Li single atom on free-standing 1H-phase MoS2 monolayer with one Re dopant occupying one Mo site, where the adatom comes to rest by r2SCAN+rVV10 → net Bader charge of Li 0.91 e, Hirshfeld spin population of Li, N↑ − N↓ 0.00 Bohr magnetons, total magnetic moment 0 Bohr magnetons, nearest-neighbor Li–S distance 2.38 Å, nearest-neighbor Li–Mo distance 3.02 Å